First-principles data

pyridine adsorbed on TiN(111), with a full layer of O in the places of the next N, undissociated, 1.08 molecules/nm²
functional: vdW-DF2
remark: an idealized termination; a bond of the surface opens
shortest bond from adsorbate N to surface Ti: 2.12 Å

NH2 on the bare (101) surface of anatase TiO2, undissociated, 0.86 molecules/nm²
functional: r2SCAN+rVV10
shortest bond from adsorbate N to surface Ti: 2.23 Å
largest-magnitude change in N-H bond length on adsorption (signed): -0.007 Å